Simulation summary

## amorphous InGaZnO4, Zn atom (bonded to 5 O; to 4 O without the defect; 3.96 Å from the defect) at interstitial H (charge -1; as H on metal; nearest metals Zn at 1.8 Å, Ga at 1.8 Å, In at 2.1 Å, In at 2.7 Å and Zn at 3.1 Å)
LAK on r2SCAN geometries results
remark: such values missed their lab check; a learned potential made the glass; usually not the lowest form at this charge; the sign means little, as η is near 1
zinc-67 quadrupolar coupling C_Q: 16.4 MHz